Calculated properties

Formula	Case	Functional	Remark	Result
amorphous InGaZnO_x (In/Ga/Zn molar ratio 1/3/6)	In atom (neighbours O at 2.02, 2.13, 2.14, 2.23 and 2.29 Å; nearest metal Zn at 3.00 Å; 4.92 Å from the defect) at an O vacancy with one H 2.4 Å away (charge 0; as H on metal; the missing O was bonded to 1 Ga and 2 Zn; the metals nearest to the vacant site are Zn at 1.6 Å, Ga at 1.8 Å, Ga at 2.7 Å, Zn at 2.9 Å and Zn at 3.4 Å)	LAK on r2SCAN geometries	not checked against measurements; a learned potential made the glass; the isotropic part lacks core polarization; this form is never the stable one in HSE06	Fermi contact term for ¹¹⁵In 55.2 MHz; A_min(¹¹⁵In) (hyperfine principal value of smallest magnitude) 52.7 MHz; ¹¹⁵In hyperfine interaction along the principal axis of second-strongest coupling 53.1 MHz; largest-magnitude eigenvalue of the In-115 hyperfine matrix 59.8 MHz
amorphous InGaZnO_x (In/Ga/Zn molar ratio 1/1/4)	In atom (neighbours O at 2.03, 2.15, 2.19 and 2.26 Å; H at 1.78 Å; nearest metal Zn at 3.00 Å; 1.78 Å from the defect) at an O vacancy with one H 2.5 Å away (charge 0; as H on metal; the missing O was bonded to 1 In, 1 Ga and 2 Zn; the metals nearest to the vacant site are Ga at 1.8 Å, Zn at 2.1 Å, In at 2.4 Å, Zn at 2.5 Å and Ga at 3.3 Å)	HSE06 on r2SCAN geometries	not checked against measurements; a learned potential made the glass; this method's Ga and In couplings were 30 to 70% too small in two measured radicals; the isotropic part lacks core polarization; this form is never the stable one in HSE06	Fermi contact term for ¹¹⁵In -54.1 MHz; A_min(¹¹⁵In) (hyperfine principal value of smallest magnitude) -46.5 MHz; ¹¹⁵In hyperfine interaction along the principal axis of second-strongest coupling -56.7 MHz; largest-magnitude eigenvalue of the In-115 hyperfine matrix -59.1 MHz
amorphous In-Ga-Zn oxide (In:Ga:Zn = 2:1:1)	metal with the most spin at an O vacancy holding one H (charge 0; with one electron trapped on metals)	LAK on r2SCAN geometries	not checked against measurements; a learned potential made the glass; the isotropic part lacks core polarization; such forms are almost never the stable ones; most sites may ionize in a larger cell	isotropic ¹¹⁵In hyperfine coupling, mean over 7 sites where that is In 3606 MHz; ¹¹⁵In contact hyperfine constant (min over sites where that atom is In, N = 7) 1677 MHz; Fermi-contact term of the ¹¹⁵In hyperfine interaction (highest value among 7 sites where that atom is In) 7671 MHz; A_iso of ¹¹⁵In, 1σ scatter over 7 sites where that is In 2266 MHz
amorphous In-Ga-Zn oxide (In:Ga:Zn = 2:3:1)	In atom (neighbours O at 2.06, 2.14, 2.16, 2.18, 2.29 and 2.42 Å; nearest metal Ga at 3.08 Å; 3.84 Å from the defect) at an O vacancy holding one H (charge 0; as H on metal; the missing O was bonded to 2 In, 1 Ga and 1 Zn; nearest metals In at 2.0 Å, Zn at 2.2 Å, Ga at 2.4 Å, In at 2.9 Å and Ga at 3.5 Å)	LAK on r2SCAN geometries	not checked against measurements; a learned potential made the glass; it may ionize in a larger cell; the isotropic part lacks core polarization; this form is never the stable one in HSE06	Fermi contact term for ¹¹⁵In 45.0 MHz; A_min(¹¹⁵In) (hyperfine principal value of smallest magnitude) 41.3 MHz; ¹¹⁵In hyperfine interaction along the principal axis of second-strongest coupling 41.7 MHz; largest-magnitude eigenvalue of the In-115 hyperfine matrix 51.9 MHz
a-InGaZnO4 obtained at a quenching rate of 270 K ps⁻¹	In atom (neighbours O at 2.09, 2.16, 2.21, 2.24 and 2.25 Å; H at 1.97 Å; nearest metal In at 3.19 Å; 1.97 Å from the defect) at an O vacancy with one H 3.7 Å away (charge 0; as H on metal; the missing O was bonded to 2 In and 1 Ga; the metals nearest to the vacant site are In at 2.0 Å, Zn at 2.2 Å, Zn at 2.6 Å, Zn at 2.7 Å and Ga at 2.9 Å)	HSE06 on r2SCAN geometries	not checked against measurements; a learned potential made the glass; it may ionize in a larger cell; this method's Ga and In couplings were 30 to 70% too small in two measured radicals; the isotropic part lacks core polarization	Fermi contact term for ¹¹⁵In 30.6 MHz; A_min(¹¹⁵In) (hyperfine principal value of smallest magnitude) 25.0 MHz; ¹¹⁵In hyperfine interaction along the principal axis of second-strongest coupling 25.9 MHz; largest-magnitude eigenvalue of the In-115 hyperfine matrix 41.0 MHz
amorphous In-Ga-O with In:Ga = 1:5	In atom (neighbours O at 2.06, 2.13 and 2.19 Å; nearest metal Ga at 3.12 Å; 2.06 Å from the defect) with the most spin in its sphere at an O vacancy (charge +1; the missing O was bonded to 1 In and 2 Ga; nearest metals In at 2.1 Å, Ga at 2.2 Å, Ga at 2.4 Å, Ga at 2.8 Å and Ga at 2.8 Å)	DFT-r2SCAN	not checked against measurements; a learned potential made the glass; this method's Ga and In couplings were 30 to 70% too small in two measured radicals; the isotropic part lacks core polarization; this form is never the stable one in HSE06	Fermi contact term for ¹¹⁵In 6729 MHz; A_min(¹¹⁵In) (hyperfine principal value of smallest magnitude) 6645 MHz; ¹¹⁵In hyperfine interaction along the principal axis of second-strongest coupling 6648 MHz; largest-magnitude eigenvalue of the In-115 hyperfine matrix 6893 MHz
amorphous In-Zn-O with In:Zn = 1:2	In atom (neighbours O at 2.07, 2.15, 2.17, 2.17 and 2.24 Å; nearest metal Zn at 2.85 Å; 4.38 Å from the defect) at an O vacancy with one H 2.0 Å away (charge 0; as H on metal; the missing O was bonded to 2 In and 2 Zn; the metals nearest to the vacant site are Zn at 1.9 Å, In at 2.0 Å, In at 2.2 Å, Zn at 3.0 Å and Zn at 3.3 Å)	HSE06 on r2SCAN geometries	not checked against measurements; a learned potential made the glass; it may ionize in a larger cell; this method's Ga and In couplings were 30 to 70% too small in two measured radicals; the isotropic part lacks core polarization; this form is never the stable one in HSE06	Fermi contact term for ¹¹⁵In 34.2 MHz; A_min(¹¹⁵In) (hyperfine principal value of smallest magnitude) 33.1 MHz; ¹¹⁵In hyperfine interaction along the principal axis of second-strongest coupling 33.3 MHz; largest-magnitude eigenvalue of the In-115 hyperfine matrix 36.2 MHz
amorphous In-Zn-O with In:Zn = 2:1	In atom (neighbours O at 2.09, 2.14, 2.15, 2.25 and 2.33 Å; nearest metal Zn at 3.09 Å; 2.21 Å from the defect) at an O vacancy with one H 3.1 Å away (charge 0; as H on metal; the missing O was bonded to 3 In and 1 Zn; the metals nearest to the vacant site are In at 1.8 Å, In at 2.2 Å, In at 2.2 Å, In at 3.4 Å and In at 3.5 Å)	LAK on r2SCAN geometries	not checked against measurements; a learned potential made the glass; the structure isn't a minimum in HSE06; the isotropic part lacks core polarization; this form is never the stable one in HSE06	Fermi contact term for ¹¹⁵In 123 MHz; A_min(¹¹⁵In) (hyperfine principal value of smallest magnitude) 111 MHz; ¹¹⁵In hyperfine interaction along the principal axis of second-strongest coupling 113 MHz; largest-magnitude eigenvalue of the In-115 hyperfine matrix 144 MHz
amorphous InGaZnO_x (In/Ga/Zn molar ratio 5/1/6)	In atom (neighbours O at 2.13, 2.14, 2.16, 2.19, 2.31 and 2.35 Å; nearest metal Zn at 3.00 Å; 5.01 Å from the defect) at an O vacancy holding one H (charge 0; as H on metal; the missing O was bonded to 2 In and 2 Zn; nearest metals In at 1.7 Å, In at 2.1 Å, Zn at 2.5 Å, Zn at 2.7 Å and Zn at 2.9 Å)	DFT-r2SCAN	not checked against measurements; a learned potential made the glass; it may ionize in a larger cell; this method's Ga and In couplings were 30 to 70% too small in two measured radicals; the isotropic part lacks core polarization; this form is never the stable one in HSE06	Fermi contact term for ¹¹⁵In 49.6 MHz; A_min(¹¹⁵In) (hyperfine principal value of smallest magnitude) 48.0 MHz; ¹¹⁵In hyperfine interaction along the principal axis of second-strongest coupling 48.1 MHz; largest-magnitude eigenvalue of the In-115 hyperfine matrix 52.7 MHz
amorphous In-Ga-O with In:Ga = 1:2	In atom (neighbours O at 2.09, 2.11, 2.11, 2.15 and 2.31 Å; nearest metal Ga at 3.09 Å; 4.06 Å from the defect) at an O vacancy holding one H (charge 0; as H on metal; the missing O was bonded to 2 In and 2 Ga; nearest metals Ga at 1.7 Å, Ga at 2.3 Å, In at 2.4 Å, In at 2.6 Å and Ga at 3.6 Å)	DFT-r2SCAN	not checked against measurements; a learned potential made the glass; it may ionize in a larger cell; this method's Ga and In couplings were 30 to 70% too small in two measured radicals; the isotropic part lacks core polarization; this form is never the stable one in HSE06	Fermi contact term for ¹¹⁵In 125 MHz; A_min(¹¹⁵In) (hyperfine principal value of smallest magnitude) 123 MHz; ¹¹⁵In hyperfine interaction along the principal axis of second-strongest coupling 123 MHz; largest-magnitude eigenvalue of the In-115 hyperfine matrix 130 MHz
amorphous InGaZnO_x (In/Ga/Zn molar ratio 3/2/1)	In atom (neighbours O at 2.07, 2.12, 2.15 and 2.20 Å; nearest metal Ga at 2.94 Å; 1.98 Å from the defect) with the most spin in its sphere at an O vacancy with one H 2.8 Å away (charge 0; as H on metal; the missing O was bonded to 1 In, 1 Ga and 2 Zn; the metals nearest to the vacant site are Ga at 2.0 Å, In at 2.0 Å, Zn at 2.2 Å, Zn at 2.5 Å and In at 3.6 Å)	DFT-r2SCAN	not checked against measurements; a learned potential made the glass; it may ionize in a larger cell; this method's Ga and In couplings were 30 to 70% too small in two measured radicals; the isotropic part lacks core polarization; this form is never the stable one in HSE06	Fermi contact term for ¹¹⁵In 2039 MHz; A_min(¹¹⁵In) (hyperfine principal value of smallest magnitude) 1984 MHz; ¹¹⁵In hyperfine interaction along the principal axis of second-strongest coupling 1989 MHz; largest-magnitude eigenvalue of the In-115 hyperfine matrix 2143 MHz
amorphous InGaZnO_x (In/Ga/Zn molar ratio 1/4/1)	In atom (neighbours O at 2.10, 2.15, 2.21 and 2.58 Å; nearest metal Ga at 2.98 Å; 3.49 Å from the defect) with the most spin in its sphere at an O vacancy holding one H (charge 0; as H on metal; the missing O was bonded to 3 Ga and 1 Zn; nearest metals Ga at 1.7 Å, Ga at 1.9 Å, Ga at 2.5 Å, Zn at 2.7 Å and Ga at 3.6 Å)	DFT-r2SCAN	not checked against measurements; a learned potential made the glass; it may ionize in a larger cell; this method's Ga and In couplings were 30 to 70% too small in two measured radicals; the isotropic part lacks core polarization; this form is never the stable one in HSE06	Fermi contact term for ¹¹⁵In 6254 MHz; A_min(¹¹⁵In) (hyperfine principal value of smallest magnitude) 6188 MHz; ¹¹⁵In hyperfine interaction along the principal axis of second-strongest coupling 6195 MHz; largest-magnitude eigenvalue of the In-115 hyperfine matrix 6378 MHz